Calculated properties

Within DFT (r2SCAN), Hf2CuAg3 (P4mm) is found to have a V<sub>zz</sub>(Cu) of 1.13 ×10²¹ V/m², a η of the EFG at Cu of 0.00, a magnitude of e²qQ/h at the Cu site of 5.99 MHz and a highest NQR transition frequency for Cu of 2.99 MHz.

SrYAgS3 (Pnma) was studied in r2SCAN shifted to the HSE06 gap, where its n<sub>a</sub>(589 nm) equals 2.54, its refractive index at 589 nm for light polarized along b equals 2.56 and its RI at 589 nm (along c) equals 2.51.